Computed values

An O atom (bonded to 2 Ga and 1 Zn; to 2 Ga and 2 Zn without the defect; 2.44 Å from the defect) at an O vacancy holding two H (charge +2; as one H on metal and a hydroxyl; the missing O was bonded to 2 Ga and 1 Zn; nearest metals Ga at 1.7 Å, Ga at 1.9 Å, In at 4.0 Å, Ga at 4.0 Å and Zn at 4.2 Å) in amorphous InGaZnO₄ with a low mass density of 5.24 g cm⁻³ was studied in r²SCAN (remark: not checked against measurements; a learned potential made the glass; without the cell's charged background, about 0.2 eV higher per unit of positive charge; with the core hole its sign may differ), where its initial-state O 1s binding-energy shift (relative to its element's mean in the defect-free film) equals 0.45 eV and its initial-state O 1s binding-energy shift (relative to the same atom without the defect) equals 0.10 eV.